Simulation summary

Within r2SCAN+U, NiV2O6 (space group C2/m) is found to have a crystallographic density D$_{x}$ of 3.70 g/cm^3.
PbO2 (space group P-3m1) was studied in HSE06, where its calculated energy gap equals 1.35 eV. Experiment gives PbO2 (β, P42/mnm) an optical gap of 1.7 eV.
Within r2SCAN, GaHf2NTe2 (space group P-3m1) is found to have a magnetization M of 0.00 μB per atom.
Mg10Hg2B18O39 (space group Cm) was studied in r2SCAN, where its bulk modulus equals 178 GPa.
Within r2SCAN, the (2-1-12) surface of Ca2LaHf6N9 (space group P-31m) is found to have an E$_{surf}$ of 1.33 J/m2.
KBa$_{12}$Ir$_{4}$ (space group Im-3, no. 204) was studied in r2SCAN+rVV10, where its largest site-resolved magnetic moment equals 0.08 μ_B, its magnetization equals 0.03 T and its absolute spin polarisation at the Fermi level equals 7 %.
Within r2SCAN, the (010) surface of orthorhombic CaHfO3 (space group Pnma) is found to have an E$_{surf}$ of 1.38 J/m2.
Within r2SCAN, Hf$_{3}$GeO$_{2}$(AsO$_{4}$)$_{4}$ (space group Cm, no. 8) is found to have a crystallographic density D$_{x}$ of 5.74 g/cm^3, a ΔE vs. competing phases of 31 meV atom⁻¹ and a cohesive energy (E$_{coh}$) of 5.49 eV per atom.
Ba$_{4}$Zr$_{3}$TeO$_{12}$ (space group Im-3m, no. 229) was studied in HSE06, where its calculated energy gap equals 2.76 eV.
Neutral $\mathrm{Vac_{O}}$ in 9M-BaIrO$_{3}$ (μ_O at the O-rich limit) was studied in r2SCAN, where its formation enthalpy equals 2.79 eV.
Within r2SCAN+rVV10, Na$_{2}$LiCN$_{2}$ (space group P4/nmm, no. 129) is found to have a crystallographic density D$_{x}$ of 1.63 g/cm^3, a ΔE vs. competing phases of 50 meV atom⁻¹, a cohesive energy (E$_{coh}$) of 4.06 eV per atom and a DOS at E$_{F}$ of 0.11 per eV per atom.
Within r2SCAN, La3Mo2N6 (space group I4/mmm) is found to have a V/N of 14.6 Å3/atom.
Within r2SCAN, Ba$_{5}$Sr$_{7}$Sc$_{2}$In$_{2}$Ir$_{4}$O$_{24}$ (space group P2, no. 3) (NM calculation) is found to have a V/N of 14.6 Å3/atom.
Li6Ba8Mg2NF23 (space group Imm2) was studied in r2SCAN, where its V/N equals 13.2 Å3/atom.
MgScReN$_{4}$ (space group P4$_{1}$22, no. 91) was studied in r2SCAN, where its crystallographic density D$_{x}$ equals 6.32 g/cm^3 and its cohesive energy (E$_{coh}$) equals 5.56 eV per atom.
the cubic SrTaO$_{3}$(310) surface was studied in r2SCAN+rVV10, where its E$_{surf}$ equals 1.37 J/m2.